[transition-state theory on rev-vdW-DF2//r2SCAN+rVV10] bare TiN(100) slab, reaction AlHMe2 → C2H6Al* + H* (by C-H scission, on the surface's metal atoms; AlHMe2 = hydridodimethylaluminium) at a full inhibitor layer of aniline (bound by aniline → C6H6N* + ½ H2; 4.5 per nm²), at a gas pressure of 10 Pa, in a 1.78 nm² simulation cell (remark: not checked against measurements; an unconfirmed saddle; with estimated vibrations): common logarithm of the forward reaction rate coefficient (per second, from the adsorbed state) at 250 °C = -10.8